When a neutral silicon vacancy (V_Si) (5-fold site) in tetragonal calcium nickel silicide (CaNiSi₃) (space group No. 107) (25-atom cell) is calculated with DFT (LDA), the DOS within ~0.4 eV of EF is 0.293 states/eV per atom.
We ran rev-vdW-DF2 on a neutral hydrogen vacancy (V_H) in tetragonal beryllium dihydride (space group No. 122) (48-atom cell) and found that its net μ_spin per cell is 0.999 μB and its largest atomic spin magnetic moment is 0.186 μB.